Computed values

Crystal, Space group, System, Functional, Energy of a vacancy of O in a face [eV]
CrTi23O48, P1, -, r2SCAN+U, 4.06
LiNiVO4, Imma, element: O, r2SCAN+U, 4.34
RhTi23O48, Cm, element: O, r2SCAN+U, 3.37
LaTa2VO9, P2_1, element: O, r2SCAN, 2.03